First-principles data

crystal, symmetry, functional, remark, formation energy referenced to the I4/mmm phases of Mg2PdH4 and Mg2PtH4 [meV per atom]
Mg4PdPtH8, Cmmm, HSE06, doubtful: it includes the strain energy of another functional's geometry, 0.224